Task: estimate the HSE06+D3(BJ) result for monoclinic SbP₅ (space group Cm, #8) (remark: doubtful).
Answer: theoretical widest band gap in the vicinity of the Fermi level 0.315 eV and theoretical energy gap between occupied and unoccupied states 0.315 eV

Q: What does DFT (PBEsol) give for In5AlN3As3 (space group P31m)?
A: The heat of formation is 0.02 eV per atom.

Task: estimate the r²SCAN+rVV10 result for a vanadium dopant on a Nb site in trigonal NbZrTe₄ (space group P-3m1, #164) (1 in 4).
Answer: substitutional energy -0.06 eV

Task: estimate the DFT (PBEsol) result for the monoclinic FeSc₂Si₂ (0 1 0) surface (space group C2/m, #12) (5.9 Å film).
Answer: DOS within ~0.2 eV of E_F 0.831 states/eV per atom, spin polarization near the Fermi level 2.95 % and largest local spin magnetic moment μ_spin 1.179 Bohr magnetons

Task: estimate the r2SCAN meta-GGA result for Mg2In7 (space group P-31m) (remark: doubtful).
Answer: DOS within ~0.2 eV of E_F 0.320 states/eV per atom

Task: estimate the DFT (PBEsol) result for the neutral Sr vacancy (VSr) in rhombohedral SrGe₂ (space group R-3m, #166) (24-atom cell, Ge-rich) (remark: doubtful).
Answer: E_f 1.32 eV

Q: What does DFT (PBEsol) give for ScZnSn (space group Pnma)?
A: The DOS within ~0.4 eV of E_F is 0.525 states/eV per atom.

Q: What does HSE06 hybrid DFT give for the (010) surface of TaW2Mo (space group Imm2) (6.7 Å film) (remark: doubtful: it includes the strain energy of another functional's geometry)?
A: The γ_surf is 3.56 J/m².

Task: estimate the HSE06 hybrid DFT result for the monoclinic AlGa₃N₂As₂ (0 1 0) surface (space group Cm, #8) (3.5 Å film).
Answer: CBM depth below vacuum 2.80 eV

Q: What does SG4 give for Zr2Co2Al (space group P4/mbm)?
A: The DOS within ~0.4 eV of E_F is 0.985 states/eV per atom.

Task: estimate the PBEsol+D3(BJ) result for the orthorhombic AuSrP (1 0 0) surface (space group Cmc2₁, #36) (12.0 Å film).
Answer: CBM depth below vacuum 3.77 eV

Q: What does r2SCAN meta-GGA give for a neutral N vacancy (site 2 of 8) in Zn3In2Ge3N8 (space group Pm) (32-atom cell) (remark: doubtful)?
A: The net spin magnetization integrated over the cell is 0.406 Bohr magnetons and the largest local spin magnetic moment μ_spin is 0.032 Bohr magnetons.

Task: estimate the rev-vdW-DF2 result for a neutral Zn vacancy in LaScZn4 (space group F-43m) (24-atom cell, from the pure elements) (remark: doubtful: it includes the strain energy of another functional's geometry).
Answer: E_f 1.25 eV

Task: estimate the HSE06 hybrid DFT result for a neutral Pt-on-Ir antisite (next to 10 Ir and 2 Pt) in Ir7Pt (space group Fm-3m) (32-atom cell, Pt-rich) (remark: doubtful: it includes the strain energy of another functional's geometry).
Answer: E_f 0.09 eV

Q: What does r²SCAN+SOC give for a neutral Pt-on-Rh antisite defect (PtRh) in trigonal PtRhCa₆ (space group P-31c, #163) (32-atom cell, from the pure elements) (remark: doubtful: it includes the strain energy of another functional's geometry)?
A: The E_f is -1.22 eV.

Task: estimate the r2SCAN meta-GGA result for a neutral Pd-on-Mg antisite defect (PdMg) in rhombohedral ZnPdMgSr (space group R3m, #160) (32-atom cell, from the pure elements).
Answer: E_f -0.50 eV